First-principles data

## rubidium thallium indium bromide RbTl2InBr4 in P2/m, no. 10, neutral antisite thallium on the bromine sublattice (next to 1 In, 2 Rb and 3 Tl), simulation box of 32 atoms
DFT-r2SCAN results
remark: doubtful
net spin magnetic moment per cell: 2.002 Bohr magnetons
maximum local spin moment: 0.284 Bohr magnetons

## CdCu2GeSSe3 in Cm, no. 8
DFT-r2SCAN results
formation energy: -0.4 eV atom⁻¹

## Zr5NiSb3 in P63/mcm, Co substituting for Ni, 25% Co
MGGAC results
density of states N(E) averaged over approximately EF ± 0.4 eV: 0.636 states/eV per atom

## iron nickel boride Fe2NiB in Pnma, no. 62
DFT-PBEsol results
density of states N(E) averaged over approximately EF ± 0.4 eV: 0.818 states/eV per atom
spin polarisation in the vicinity of the Fermi level: -21.12 %
maximum local spin moment: 1.873 Bohr magnetons